Formula & System & Functional & Remark & Number of free holes contributed by each dopant atom \\
\hline
ZnTe (F-43m) with Sb on 3.12% of the Te sites (5.6×10²⁰ cm⁻³) & periodic array of neutral dopants, at the undoped r2SCAN+rVV10 lattice, no spin-orbit coupling & r2SCAN & not checked against measurements & 1 \\